Calculated properties

crystal & symmetry & functional & conduction-band effective mass [m_0] \\
\hline
Th(CO$_{3}$)$_{2}$ & C2/c & r²SCAN & 7.80 \\
Gd6IrCl10 & P-1, no. 2 & r²SCAN+rVV10 & 11.00 \\
Ra$_{2}$CmOsO$_{6}$ & Fm-3m & r²SCAN & 0.50 \\
C12H7CuN6O2 & P21 & r²SCAN+rVV10 & 11.00 \\
MnSeO$_{3}$ (manganese selenite) & P2$_{1}$/c & r²SCAN+U & 4.30 \\
C14H15ClN2OPd & P-1 & r²SCAN+rVV10 & 6.10 \\
K2TiP2 & Ibam & r²SCAN+rVV10 & 2.20 \\
Na$_{2}$Pb$_{3}$NpS$_{6}$ & C2/m & r²SCAN+rVV10 & 7.10 \\
C10H12N2O7 & P1 & r²SCAN+rVV10 & 3.50 \\
YMn2AlO8B2 & Pc & r²SCAN+U & 0.52 \\
Na$_{7}$Al$_{3}$O$_{8}$ & P-1 & r²SCAN & 0.44 \\
RbKTeSe4 & Cm & r²SCAN+rVV10 & 0.48 \\